Computed values

GGA-PBE gives AgPd6AuSn4 (P-3m1) a density of states within about 0.4 eV of the Fermi level of 0.385 states/eV per atom.
RPBE gives a neutral O vacancy (4-fold site) in HfZr2TiO8 (I-4) (24-atom cell, from the pure elements) (remark: doubtful: it includes the strain energy of another functional's geometry) a formation energy of 5.11 eV.